DFT results

r²SCAN predicts that Pd2Ni (I4/mmm) (spins ferromagnetic) has an average volume per atom of 13.6 Å3/atom.
HSE06+D3 gives monoclinic C2H6Hg2O6S2 (C2/c) (at 6 GPa) an average volume per atom of 10.5 Å3/atom.